{"formula": "beta-trisilicon tetranitride", "case": "Si–Si complex (Si_N–Si_N), charge -1, spin 1/2, on the N site with 3 Si at a mean 1.73 Å and the N site with 3 Si at a mean 1.73 Å, about C1 symmetry, nucleus: Si with 4 N at 1.72 to 1.80 Å, 2.7 Å from the atom with the most spin", "xc": "PBEsol on HSE06 geometries", "remark": "this charge is never the stable one; the isotropic part lacks core polarization", "²⁹Si isotropic hyperfine coupling constant [MHz]": -5.62, "anisotropic HF interaction constant b for ²⁹Si (defined by A∥ = a + 2b) [MHz]": -10.6}
{"formula": "3C-carborundum", "sg": "F-43m", "case": "Pt-for-Si substitution (Pt_Si), 3C polytype, charge +1, spin 1/2, about C1 symmetry, nucleus: Si with 4 C at 1.88 to 1.90 Å, 3.15 Å from the atom with the most spin", "xc": "HSE06", "remark": "the isotropic part lacks core polarization", "²⁹Si isotropic hyperfine coupling constant [MHz]": -16.4, "anisotropic HF interaction constant b for ²⁹Si (defined by A∥ = a + 2b) [MHz]": -1.51}
{"formula": "zinc-blende SiGe", "sg": "F-43m", "case": "Ni on Si's site, an ordered alloy, charge -1, spin 1/2, about Cs symmetry, nucleus: Si with 4 Ge at 2.40 to 2.43 Å, 3.71 Å from the atom with the most spin, mean of 2 alike", "xc": "r2SCAN on HSE06 geometries", "remark": "not the lowest state that a search found; not HSE06's ground state; the isotropic part lacks core polarization", "²⁹Si isotropic hyperfine coupling constant [MHz]": -19.2, "anisotropic HF interaction constant b for ²⁹Si (defined by A∥ = a + 2b) [MHz]": -1.99}
{"formula": "HfSiO4", "sg": "I41/amd", "case": "Ni on Hf's site, charge -2, spin 1, about C2v symmetry, nucleus: Si with 4 O at 1.61 to 1.64 Å, 3.45 Å from the atom with the most spin, mean of 2 alike", "xc": "r2SCAN on HSE06 geometries", "remark": "the isotropic part lacks core polarization", "²⁹Si isotropic hyperfine coupling constant [MHz]": -3.36, "anisotropic HF interaction constant b for ²⁹Si (defined by A∥ = a + 2b) [MHz]": -0.58}
{"formula": "diamond cubic Si", "sg": "Fd-3m", "case": "Au on Si's site next to Sb on Si's site, charge 0, spin 1, about C3v symmetry, nucleus: Si with 4 Si at 2.36 Å, 5.9 Å from the atom with the most spin, mean of 6 alike", "xc": "PBEsol on HSE06 geometries", "remark": "the ground state is unsure; the isotropic part lacks core polarization", "²⁹Si isotropic hyperfine coupling constant [MHz]": -11.8, "anisotropic HF interaction constant b for ²⁹Si (defined by A∥ = a + 2b) [MHz]": -2.13}
{"formula": "sinoite (disilicon dinitride oxide)", "case": "Co-for-Si substitution (Co_Si), charge -1, spin 2, about C1 symmetry, nucleus: Si with 1 O at 1.63 Å and 3 N at 1.68 to 1.74 Å, 3.06 Å from the atom with the most spin", "xc": "PBEsol on HSE06 geometries", "remark": "the isotropic part lacks core polarization", "²⁹Si isotropic hyperfine coupling constant [MHz]": -3.12, "anisotropic HF interaction constant b for ²⁹Si (defined by A∥ = a + 2b) [MHz]": -0.61}
{"formula": "zircon (ZrSiO4)", "case": "N–N complex (N_O–N_O), charge -1, spin 1/2, about C1 symmetry, nucleus: Si with 3 O at 1.62 to 1.63 Å and 1 N at 1.71 Å, 1.71 Å from the atom with the most spin", "xc": "DD-PBE0 on HSE06 geometries", "remark": "this charge is never the stable one; the isotropic part lacks core polarization", "²⁹Si isotropic hyperfine coupling constant [MHz]": 31.5, "anisotropic HF interaction constant b for ²⁹Si (defined by A∥ = a + 2b) [MHz]": 1.07}
{"formula": "ferroelectric orthorhombic hafnium(IV) oxide", "case": "Sc–Si complex (Sc_Hf–Si_Hf), charge 0, spin 1/2, about C1 symmetry, nucleus: Si with 6 O at 1.77 to 1.87 Å, part of the defect, 1.77 Å from the atom with the most spin", "xc": "PBEsol on HSE06 geometries", "remark": "a lower, rearranged state exists; the electron may be partly the host's own; the isotropic part lacks core polarization", "²⁹Si isotropic hyperfine coupling constant [MHz]": 28.6, "anisotropic HF interaction constant b for ²⁹Si (defined by A∥ = a + 2b) [MHz]": -0.52}
{"formula": "low quartz (silicon(IV) oxide)", "case": "Al–Na complex (Al_Si–Na_i), charge -1, spin 1/2, about C1 symmetry, nucleus: Si with 4 O at 1.65 to 1.78 Å, with the most spin", "xc": "r2SCAN on HSE06 geometries", "remark": "this charge is never the stable one; the isotropic part lacks core polarization", "²⁹Si isotropic hyperfine coupling constant [MHz]": -1035, "anisotropic HF interaction constant b for ²⁹Si (defined by A∥ = a + 2b) [MHz]": -41.2}